Formula	System	Functional	Remark	Bader charge of the reacting N atom at the transition state [e]	Bader charge of the reacting Ga atom at the transition state [e]	Bader charge of the reacting As atom at the transition state [e]	Bader charge of the reacting H atom at the transition state [e]
clean GaN(11-20) slab	reaction AsH3(g) → AsH2* + H* (dissociative adsorption; AsH2 goes to the Ga atom and H to the N atom) at two bonded surface atoms (bare Ga and bare N), slab area 1.14 nm² per cell	r2SCAN+rVV10	charges from the smooth valence density	-1.50	1.54	0.31	0.17